Calculated properties

Br2 Cl4 Cs2 S1 (I4/mmm), substitutional I on the Br site, 1 in 8 by N12 -> calculated largest energy gap near the Fermi level 1.859 eV, calculated gap between the highest occupied and lowest unoccupied levels 1.859 eV
θ-CuGa2 (001) surface, 17.3 Å film by PBEsol -> mean density of states in a window of roughly ±0.2 eV centred on EF 0.370 states/eV per atom